PW91 predicts that Al6As2PSb3 (P31m) (remark: doubtful: it includes the strain energy of another functional's geometry) has an Al2AsSb–Al2PSb mixing energy (P3m1 endmembers as reference) of -1.200 meV atom⁻¹.